Crystal & Case & Functional & Mo-Cl separation at the saddle point for the dissociating bond [Å] & Chlorine-aluminum distance in the activated complex (bond being formed) [Å] & Rigid-slab imaginary frequency at the first-order saddle point, given as a positive number [cm⁻¹] & q$_{Bader}$(ads) at the TS [e] & Change in forward activation energy on including zero-point energy [eV] \\
\hline
reaction of adsorbed MoO$_2$Cl$_2$ with adsorbed Al to give adsorbed MoO$_2$Cl and adsorbed AlCl on Mo(321) pre-covered with 5.4 Al atoms per nm² & 1.11 nm² cell & rev-vdW-DF2 & 3.46 & 2.79 & 129 & -3.01 & -0.02 \\